DFT results

## 5-layer stack of WS2 in AbA CaC AbA BaB AcA stacking, atomic planes listed from the bottom, A/B/C for anions and a/b/c for cations
r2SCAN+rVV10 results
remark: not checked against measurements
E_VBM(Γ) − E_vac (top side): -5.387 eV
VBM weight on layer 1 from the bottom: 4 %
VBM weight on layer 2 from the bottom: 19 %
VBM weight on layer 3 from the bottom: 36 %
VBM weight on layer 4 from the bottom: 32 %
VBM weight on layer 5 from the bottom: 10 %